(100) Co4Fe3Ge surface (P4/mmm), top layer Fe2Co2, then FeCo2Ge; DFT (r2SCAN); workfunction 4.99 eV
anatase titania, Au(i) migration, q=+1; hybrid DFT (HSE06); migration barrier for 3D percolation 1.07 eV
Ir4WNb3 (Pmmm), neutral Va(Ir), 1f position, fractional coordinates 0.5, 0.5, 0, Ir-rich chemical potential; DFT (r2SCAN); defect formation energy 3.16 eV
SrRu0.5As1.5O6 (P-31m), random alloy; DFT (r2SCAN); mean absolute spin magnetic moment within Ru atomic spheres 1.51 μ_B
Li4SeO5 (C2/c), Va(Li), crystallographic site 8f, atomic coordinates (0.11, 0.17, 0.44); r²SCAN with HSE06 band edges (remark: further charges may be stable); spectral width of the emission at T = 300 K (e⁻ capture, initial q = 0) 0.80 eV
ordered inverse spinel magnesium gallium oxide (P4122), N(O), Wyckoff 8d, x = 0.26, y = 0.49, z = 0.99; r²SCAN with HSE06 band edges; E(+1/0) - E_VBM 1.28 eV; E_CBM - E(+1/0) 3.47 eV; E(0/-1) - E_VBM 2.57 eV; E_CBM - E(0/-1) 2.18 eV
(100) CuWTi surface (P4/nmm), top layer a half-occupied layer of CuWTi, then CuWTi; DFT (r2SCAN); mean of the two principal surface stresses (tension positive) 2.5 N/m
wurtzite aluminium nitride (P63mc), nearest-neighbor Si(Al)–Si(Al) pair; hybrid DFT (HSE06); E(+2/0) - E_VBM 4.82 eV; E_CBM - E(+2/0) 0.78 eV